Computed values

hydrogen interstitial near the heterointerface of an amorphous Al2O3 film on amorphous SiO2, 0.3 Å into the amorphous SiO2 from interface 2, bonded to 1 O at charge +1, bonded to 1 Al at charge -1 | DFT-r2SCAN (remark: one site in one model; a lower state of another sort isn't counted; the H stays a proton, with its electrons on the stack's own atoms; its depth differs with its charge; the same calculation in HSE06 missed its lab check) | effective correlation energy U (charge 0): -2.70 eV
N-doped amorphous In-Zn-O (one N_O, In:Zn = 1:1), at an O site originally bonded to Zn at 1.95 Å, In at 2.07 Å, Zn at 2.08 Å, In at 2.14 Å | DD-PBE0 (remark: a learned potential made the glass; not checked against measurements, and a related check on crystals missed; a single hole may be bound too weakly; one site in one model) | effective correlation energy U: 0.04 eV